| Formula | Symmetry | Case | Method | Quadrupole coupling eQVzz/h of ²⁷Al [MHz] | Net spin on the atom (in its Voronoi cell) [electrons] |
|---|---|---|---|---|---|
| wurtzite AlN | P63mc | Li on Al's site next to Ti on Al's site, charge 0, spin 1/2, about Cs symmetry, nucleus: Al with 4 N at 1.87 to 1.91 Å, 1.89 Å from the atom with the most spin, mean of 2 alike | DD-PBE0 on HSE06 geometries | 5.39 | -0.003 |
| alpha-Al₂O₃ | - | defect pair of a Ca dopant on an Al site and a Zr dopant on an Al site, charge +2, spin 1, about C1 symmetry, nucleus: Al with 6 O at 1.80 to 2.03 Å, 1.97 Å from the atom with the most spin, mean of 2 alike | r2SCAN on HSE06 geometries | 4.82 | -0.006 |